Computed values

Within DFT-HSE06, triclinic Ba$_{12}$Al$_{14}$O$_{33}$ (space group P1) is found to have a calculated band gap of 4.17 eV. A (10$\bar{1}$0)-oriented surface of hexagonal BaRu$_2$Al$_9$ (space group P6/mmm) was studied in DFT-r2SCAN, where its work function equals 3.48 eV. Within DFT-r2SCAN, the (111) surface of FeNi6Si (space group Fm-3m) is found to have a surface energy of 2.11 J/m2. cubic Sc$_3$HfC$_3$ (space group I4$_1$32) was studied in DFT (LDA), where its density equals 5.90 g/cm³, its energy above competing phases equals 45 meV/atom and its states at Fermi level equals 0.57 per eV per atom. tetragonal Ag$_{15}$PbZnGa$_8$Al$_7$Se$_{32}$ (space group P$\bar{4}$) was studied in HSEsol, where its formation energy equals -0.63 eV/atom. Within DFT-r2SCAN, monoclinic KCu$_2$PaSe$_4$ (space group C2/m) is found to have a formation energy of -1.16 eV/atom. Within DFT-r2SCAN, a (112)-oriented surface of monoclinic CaYAlTiO$_6$ (space group Pc) is found to have a surface energy of 1.50 J/m2. Within DFT-r2SCAN, the (100) surface of Ti3ON3 (space group I-43m) is found to have a surface energy of 1.08 J/m2. Within DFT-HSE06, monoclinic Mg$_{10}$P$_4$N$_{13}$F (space group Cm) is found to have a calculated least direct gap of 4.33 eV. orthorhombic LiIn$_2$AsTeSe (space group Imm2) was studied in r2SCAN+rVV10, where its bulk modulus equals 39 GPa. tetragonal CsB$_3$H (space group I4/mmm) was studied in DFT-PBEsol, where its shear modulus equals 21 GPa and its Young's modulus equals 52 GPa. hexagonal NaBC (space group P6$_3$/mmc) was studied in GW (G0W0 from r2SCAN), where its calculated band gap equals 1.97 eV.